Simulation summary

Within ωB97X-D3(BJ), gaseous SbI2⁺ (singlet, cation of: antimony diiodide) is found to have a Sb–I distance (center to ligand) of 2.568 angstrom and an I-Sb-I bond angle of 102 deg.